Simulation summary

According to EAM (force field), Co₂Cu₃Ni₂ [R3̄m, no. 166] has an elastic constant C44 of 53.74 GPa, a Poisson's ratio (Hill average) of 0.311, a longitudinal speed of sound in a polycrystal of 5.141 km/s, a transverse speed of sound in a polycrystal of 2.694 km/s and an elastic Debye temperature of 399.1 K.

At the r²SCAN+SOC level, the La₂PdRh₂ (1 0 0) surface [Immm, no. 71] (4.6 Å film) (remark: doubtful: it includes the strain energy of another functional's geometry) shows a surface energy of 1.1 J/m2.

At the HSE06 level, Ti substituting for Sc (site 1 of 3) in MnS₆Sc₃ [R3, no. 146] (1 in 9) shows a density of states within about 0.4 eV of the Fermi level of 0.203 states/eV per atom, a spin polarisation near the Fermi level of 97.94 %, a net spin moment of the cell of 13 μB and a largest spin moment on one atom of 4.460 μB.

According to PBEsol, Tc substituting for Re in Ba₂CaO₆Re [I4/m, no. 87] (1 in 4) has a density of states within about 0.4 eV of the Fermi level of 0.440 states/eV per atom.

At the MVS level, P substituting for Sb (next to 3 Se and 3 Te) in Sb2Se2Te [R3m] (1 in 14) shows a calculated widest gap near the Fermi level of 0.676 eV and a calculated gap between filled and empty levels of 0.676 eV.

According to PBEsol, CrN₂W [R3m, no. 160] (remark: not the ground state) has a density of states within about 0.2 eV of the Fermi level of 0.745 states/eV per atom, a mean Fermi velocity of 2.523 10⁵ m/s, a spin polarisation near the Fermi level of 37.40 % and a largest spin moment on one atom of 1.232 μB.

At the HSE06 level, Y2Ni4CuP3 [P-4m2] shows a density of states within about 0.4 eV of the Fermi level of 0.320 states/eV per atom.

At the HSEsol+SOC level, a slab model of the (100) surface of NSb₂Sr₄ (about 10 Å thick (on the ordered crystal's own axes), with P for the outermost Sb) shows a density of states within about 0.2 eV of the Fermi level of 0.805 states/eV per atom.

According to HSE06, a neutral Sb vacancy in Ti5GaSb2 [I4/mcm] (32-atom cell, from the pure elements) (remark: doubtful: it includes the strain energy of another functional's geometry) has a formation energy of 4.2 eV.

According to vdW-DF2, the CoIn₂Sc₃ (1 1 0) surface [P4/mmm, no. 123] (6.7 Å film) (remark: doubtful: it includes the strain energy of another functional's geometry) has a surface energy of 1.0 J/m2.

According to N12-SX, Mg2ZnO3 [Cmmm] has a calculated band gap of 4.0 eV.

According to PET-OMat-S (machine-learned potential), Ga₂MnPd₃ [P4/mmm, no. 123] has a shear modulus (Hill average) of 23.17 GPa, a Young's modulus (Hill average) of 65.72 GPa, an elastic constant C11 of 142.2 GPa, an elastic constant C12 of 137.1 GPa, an elastic constant C13 of 116.4 GPa and an elastic constant C33 of 178.2 GPa.